Task: estimate the r2SCAN+rVV10 result for a surface Ga atom (bonded to 5 O; 1.7 Å below the adsorbate-free surface's top heavy atom) beside the adsorbed product of the step Hf(NMe2)4 → Hf(NMe2)3* + NMe2* on β-Ga2O3 (010) surface without adsorbates (at a coverage of 0.73/nm²) (remark: the surface is metastable, as it has a lower form; the product may have lower forms).
Answer: smallest bonded Ga–O distance 1.88 angstrom and distance from Ga to its farthest bonded O neighbor 1.99 angstrom